DFT results

An In atom (bonded to 5 O; to 4 O without the defect; 3.87 Å from the defect) at interstitial H (charge -1; as a hydroxyl; nearest metals Zn at 2.5 Å, In at 2.5 Å, In at 2.6 Å, Zn at 2.6 Å and In at 3.6 Å) in amorphous InGaZnO4 of low density (5.24 g/cm³) was studied in LAK on r²SCAN geometries (remark: such values missed their lab check, which had only other elements; a learned potential made the glass; metals trap two of the electrons, and in HSE06 such forms are almost never as stable as charge +1; includes a lasting rearrangement of the glass), where its quadrupole coupling C_Q of ¹¹⁵In equals -174 MHz.